DFT results

Within RPBE-D3//r²SCAN+rVV10, WF6 on the clean bixbyite Y2O3(111) surface (0.52 intact molecules per nm²) (remark: not checked against measurements) is found to have an adsorption energy (negative if bound) of -2.38 eV.

the gas-phase reaction Zn(tBu)2 → ZnH(tBu) + Me2C=CH2 was studied in transition-state theory on ωB97M(2)//PBE0-D3(BJ) (remark: not checked against measurements), where its log10 of the high-pressure rate constant in s⁻¹ (200 °C) equals -7.5, its log10 of the high-pressure rate constant in s⁻¹ (300 °C) equals -3.8 and its log10 of the high-pressure rate constant in s⁻¹ (400 °C) equals -1.1.

Within r²SCAN+rVV10, a Si atom (bonded to 3 H, and to Ti of the surface) of intact adsorbed SiH4 on bare TiSi2 (001) substrate (C54 phase) (θ = 0.64 nm⁻²) (remark: the thin slab distorts; the surface is metastable, as it has a lower form) is found to have a shortest bond length Si-H of 1.50 Å, a longest bond length Si-H of 1.69 Å, a bond length Si-Ti (to the surface) of 2.65 Å and a height above the adsorbate-free surface's top heavy atom of 2.0 Å.

A substitutional Mn atom in diamond cubic silicon [#227] (net spin moment: 2 μB for charge +1, 3 μB for charge 0) was studied in HISS (remark: may be a broken-symmetry spin state; this method missed its lab check), where its transition level above valence band (+1/0) equals 0.41 eV and its transition level below conduction band (+1/0) equals 1.01 eV. In the lab, Si (Fd-3m) shows a defect level above the valence band of 0.34 eV (for Mn, donor, substitutional) and a defect level below the conduction band of 0.43 eV (for Mn, donor).